r²SCAN on r²SCAN+rVV10 geometries predicts that a freestanding (0001)-oriented film of wurtzite AlN (P63mc, 6 cation layers thick) ((2×2) surface cell of 33 Å², F⁻ added to the positive face and H⁺ to the negative face, 3 of each) (remark: not checked against measurements; sensitive to the arrangement of H) has a vacuum level on the side the polarization points toward minus that on the opposite side of 5.39 eV.